cobalt beryllium oxide CoBe₃O (P-4m2, tetragonal) by PBEsol → density 4.33 g/cm3, E_hull (compound itself excluded from the hull) 162 meV per atom, DOS at the Fermi level 0.26 per eV per atom
Ga₂O₆SiZn (P2₁/c, monoclinic) by r2SCAN → density 5.36 g/cm3, E_hull (compound itself excluded from the hull) 80 meV per atom, cohesive energy E_c 5.12 eV/atom
ScAuGe (F-43m) by SCAN → density 8.83 g/cm3
copper tantalum oxide Cu₄TaO₄ (P2₁/c, monoclinic) by r2SCAN → density 7.31 g/cm3, E_hull (compound itself excluded from the hull) 147 meV per atom, cohesive energy E_c 5.19 eV/atom
yttrium silicide Y₈Si (Pbcm, orthorhombic) by r2SCAN → density 4.29 g/cm3, E_hull (compound itself excluded from the hull) 55 meV per atom, cohesive energy E_c 4.36 eV/atom, DOS at the Fermi level 0.64 per eV per atom
palladium zirconium fluoride PdZrF₈ (Pc, monoclinic) by r2SCAN+rVV10 → density 4.84 g/cm3, E_hull (compound itself excluded from the hull) 35 meV per atom, cohesive energy E_c 4.46 eV/atom
BN₃Zn₃ (P6₃/m, hexagonal) by r2SCAN → density 4.94 g/cm3, E_hull (compound itself excluded from the hull) 48 meV per atom, cohesive energy E_c 3.93 eV/atom
hafnium telluride Hf₃Te₇ (R-3, rhombohedral), non-spin-polarized by rev-vdW-DF2 → density 7.53 g/cm3, DOS at the Fermi level 0.533 per eV per atom
orthorhombic FeLiO₂ (Pmmn, orthorhombic) by r2SCAN+U → density 4.35 g/cm3, E_hull (compound itself excluded from the hull) 22 meV per atom; vs experiment: FeLiO2 (cubic, Fm-3m): density = 4.368 g/cm³ (single crystal)
HfPtSe₆Te (P2/m, monoclinic) by r2SCAN+rVV10 → density 7.24 g/cm3, E_hull (compound itself excluded from the hull) 34 meV per atom, cohesive energy E_c 4.14 eV/atom
tantalum niobium carbide TaNbC₂ (P6₃/mmc, hexagonal) by r2SCAN → density 11.10 g/cm3, E_hull (compound itself excluded from the hull) 66 meV per atom, cohesive energy E_c 8.02 eV/atom, DOS at the Fermi level 0.22 per eV per atom
Lu2VMnC3 (Cm) by r2SCAN → density 8.94 g/cm3, E_hull (compound itself excluded from the hull) 1 meV per atom, cohesive energy E_c 6.13 eV/atom, DOS at the Fermi level 0.32 per eV per atom
aluminum selenide Al₂Se₃ (Cc, monoclinic), non-spin-polarized by r2SCAN+rVV10 → density 3.90 g/cm3, cohesive energy E_c 4.11 eV/atom; vs experiment: Al2Se3 (monoclinic, Cc): density = 3.91 g/cm³; Al2Se3 (phase not stated): cohesive energy = 3.93 eV per atom (heats of formation)
In2SbTe2 (P-3m1) by r2SCAN+rVV10 → density 5.77 g/cm3, E_hull (compound itself excluded from the hull) 119 meV per atom, cohesive energy E_c 2.85 eV/atom, DOS at the Fermi level 0.25 per eV per atom
Ca-Pd compound CaPd₃ (P6₃/mmc, hexagonal) by r2SCAN → density 8.62 g/cm3, E_hull (compound itself excluded from the hull) 89 meV per atom, cohesive energy E_c 4.08 eV/atom, DOS at the Fermi level 0.85 per eV per atom
AlPS₄ (I-4, tetragonal) by r2SCAN → density 2.26 g/cm3, E_hull (compound itself excluded from the hull) 15 meV per atom, cohesive energy E_c 3.82 eV/atom
lanthanum magnesium telluride La₂Mg₂Te₅ (Pnma, orthorhombic) by r2SCAN+rVV10 → density 5.71 g/cm3, E_hull (compound itself excluded from the hull) 44 meV per atom, cohesive energy E_c 4.20 eV/atom
Ga2Te3 (Cc) by r2SCAN+rVV10 → density 5.56 g/cm3, cohesive energy E_c 3.10 eV/atom; vs experiment: Ga2Te3 (F-43m): cohesive energy = 3.04 eV per atom (heats of formation); Ga2Te3 (cubic, F-43m): density = 5.57 g/cm³ (298 K)
MnFeRuO6 (P312) by r2SCAN+U → density 5.65 g/cm3, E_hull (compound itself excluded from the hull) 18 meV per atom
titanium iridium oxide TiIr₂O₇ (P2₁/c, monoclinic) by r2SCAN+rVV10 → density 8.66 g/cm3, E_hull (compound itself excluded from the hull) 52 meV per atom, cohesive energy E_c 5.57 eV/atom, DOS at the Fermi level 0.26 per eV per atom
N₂S₂SrZr₂ (Immm, orthorhombic) by r2SCAN → density 4.48 g/cm3, cohesive energy E_c 6.13 eV/atom
Cr2SnTe5 (P21/m) by r2SCAN+rVV10 → density 6.17 g/cm3, E_hull (compound itself excluded from the hull) 48 meV per atom, cohesive energy E_c 3.25 eV/atom, DOS at the Fermi level 0.19 per eV per atom
tin iridium oxide SnIrO₄ (P2₁/c, monoclinic) by r2SCAN+rVV10 → density 9.22 g/cm3, E_hull (compound itself excluded from the hull) 34 meV per atom, cohesive energy E_c 5.18 eV/atom, DOS at the Fermi level 0.17 per eV per atom
ZnBeS2 (Pmn21) by r2SCAN+rVV10 → density 3.44 g/cm3, cohesive energy E_c 4.01 eV/atom
AlO₃Sb (R-3, rhombohedral) by r2SCAN+rVV10 → density 4.70 g/cm3, cohesive energy E_c 5.43 eV/atom
BeGeTe₆W₂ (P-1, triclinic) by r2SCAN+rVV10 → density 7.33 g/cm3, E_hull (compound itself excluded from the hull) 38 meV per atom, cohesive energy E_c 4.11 eV/atom, DOS at the Fermi level 0.08 per eV per atom
PdC (P1) by r2SCAN+rVV10 → density 8.16 g/cm3, E_hull (compound itself excluded from the hull) 65 meV per atom, cohesive energy E_c 6.01 eV/atom, DOS at the Fermi level 0.67 per eV per atom
aluminum titanium nitride AlTi₂N₃ (R3m, rhombohedral) by r2SCAN → density 4.48 g/cm3, E_hull (compound itself excluded from the hull) 144 meV per atom, cohesive energy E_c 6.25 eV/atom, DOS at the Fermi level 0.24 per eV per atom
yttrium palladium arsenide YPdAs (Pnma, orthorhombic) by r2SCAN → density 7.78 g/cm3, E_hull (compound itself excluded from the hull) -1 meV per atom, cohesive energy E_c 5.00 eV/atom, DOS at the Fermi level 0.02 per eV per atom
GeMoSe5 (P-1) by r2SCAN+rVV10 → density 5.08 g/cm3, E_hull (compound itself excluded from the hull) 20 meV per atom, cohesive energy E_c 3.80 eV/atom
Al2RuO5 (P21/c) by r2SCAN → density 5.29 g/cm3, E_hull (compound itself excluded from the hull) 23 meV per atom, cohesive energy E_c 5.95 eV/atom, DOS at the Fermi level 0.17 per eV per atom
BaMn2SbP (Cmcm) by r2SCAN → density 5.30 g/cm3, cohesive energy E_c 3.75 eV/atom